Simulation summary

With DFT-PBEsol, we obtain for cubic hafnia (remark: doubtful) a mean NN distance of 2.174 angstrom, a unit cell dimension a of 5.021 angstrom and a Hf-site bond length averaged over the 8 nearest neighbours of 2.174 angstrom. As measured, HfO2 (Fm-3m) has a = 5.1 Å (CaF2 type (C1)).

Calculations on a 2D sheet of MoS$_4$W with DFT-PBEsol yield a mean NN distance of 2.402 angstrom, a thickness d from the bottommost to the topmost atom of 3.465 angstrom, a unit cell dimension a of 3.142 angstrom, a b-axis lattice constant of 5.656 angstrom and a S-site bond length averaged over the 3 nearest neighbours of 2.427 angstrom.

With DFT-r2SCAN, we obtain for BaBiHfNaO$_6$ in F$\bar{4}$3m, cubic (-2.25% uniaxial strain along [110], other dimensions held) a mean NN distance of 2.203 angstrom, a minimum first-shell distance around Hf of 2.034 angstrom and a largest Hf–ligand distance in the first coordination shell of 2.060 angstrom.

With DFT-PBE, we obtain for a 2D sheet of gallium(II) sulfide (+1.5% uniaxial strain in its plane, at right angles to a shortest lattice vector) a mean NN distance of 2.374 angstrom, a thickness d from the bottommost to the topmost atom of 4.651 angstrom, a minimum first-shell distance around S of 2.374 angstrom, a largest S–ligand distance in the first coordination shell of 2.385 angstrom and a resulting in-plane strain in the transverse direction of -0.343 %.